Computed values

1. glassy N57.14Si42.86, Ni_Si center: HSE06 hybrid DFT (remark: this method missed its lab check in oxides; a learned potential made the glass; only 2 of 6 sites gave a value) 1σ site-to-site variation in the vertical trap level above EV, charge state change 0 to -1 2.04 eV
2. amorphous HfO2, Ti on Hf's site: HSE06 hybrid DFT (remark: this method missed its lab check; a learned potential made the glass) 1σ site-to-site variation in the vertical trap level above EV, charge state change +1 to 0 0.47 eV
3. glassy O66.67Hf16.67Si16.67, Au_i center: HSE06 hybrid DFT (remark: this method missed its lab check; a learned potential made the glass; often inside a band) 1σ site-to-site variation in the vertical trap level above EV, charge state change +1 to +2 0.12 eV
4. glassy Si40N40O20, Cu_Si center: HSE06 hybrid DFT (remark: this method missed its lab check in oxides; a learned potential made the glass) 1σ site-to-site variation in the vertical trap level above EV, charge state change 0 to -1 0.29 eV
5. glassy O62.5Al25Hf12.5, Cu_Al center: HSE06 hybrid DFT (remark: this method missed its lab check; a learned potential made the glass) 1σ site-to-site variation in the vertical trap level above EV, charge state change 0 to -1 0.45 eV, 1σ site-to-site variation in the vertical trap level above EV, charge state change -1 to 0 0.25 eV, 1σ site-to-site variation in the vertical trap level above EV, charge state change -1 to -2 0.58 eV, 1σ site-to-site variation in the vertical trap level above EV, charge state change -2 to -1 0.38 eV
6. amorphous TeO2, interstitial C: HSE06 hybrid DFT (remark: this method missed its lab check; a learned potential made the glass; only 3 of 6 sites gave a value; often inside a band) 1σ site-to-site variation in the vertical trap level above EV, charge state change +3 to +4 0.19 eV
7. In–Ga–Zn–O glass (14.3 at.% In, 14.3 at.% Ga, 14.3 at.% Zn and 57.1 at.% O), Cr on the In site: HSE06 hybrid DFT (remark: this method missed its lab check; a learned potential made the glass) 1σ site-to-site variation in the vertical trap level above EV, charge state change +3 to +2 0.40 eV
8. glassy O66.67Ti33.33, Pd_Ti center: HSE06 hybrid DFT (remark: this method missed its lab check; a learned potential made the glass; only 3 of 6 sites gave a value) 1σ site-to-site variation in the vertical trap level above EV, charge state change -2 to -3 0.27 eV
9. amorphous Zr2Al2O7, interstitial Cu: HSE06 hybrid DFT (remark: this method missed its lab check; a learned potential made the glass; often inside a band) 1σ site-to-site variation in the vertical trap level above EV, charge state change +2 to +3 0.15 eV
10. glassy O45.45Si36.36N18.18, Cl_N center: HSE06 hybrid DFT (remark: this method missed its lab check in oxides; a learned potential made the glass; HSE06 spreads holes too much in silica; only 2 of 6 sites gave a value) 1σ site-to-site variation in the vertical trap level above EV, charge state change +1 to +2 0.34 eV, 1σ site-to-site variation in the vertical trap level above EV, charge state change +1 to 0 0.53 eV
11. amorphous Hf2Si2O5N2, Se on O's site: HSE06 hybrid DFT (remark: this method missed its lab check in oxides; a learned potential made the glass; often inside a band) 1σ site-to-site variation in the vertical trap level above EV, charge state change +1 to +2 0.28 eV
12. glassy O66.67Ge33.33, C_O center: HSE06 hybrid DFT (remark: this method missed its lab check; a learned potential made the glass; only 2 of 6 sites gave a value) 1σ site-to-site variation in the vertical trap level above EV, charge state change +2 to +1 0.16 eV, 1σ site-to-site variation in the vertical trap level above EV, charge state change 0 to +1 1.20 eV
13. glassy Al42.86O42.86N14.29, Ag_i center: HSE06 hybrid DFT (remark: this method missed its lab check in oxides; a learned potential made the glass) 1σ site-to-site variation in the vertical trap level above EV, charge state change 0 to +1 0.44 eV, 1σ site-to-site variation in the vertical trap level above EV, charge state change 0 to -1 0.32 eV, 1σ site-to-site variation in the vertical trap level above EV, charge state change -1 to 0 0.36 eV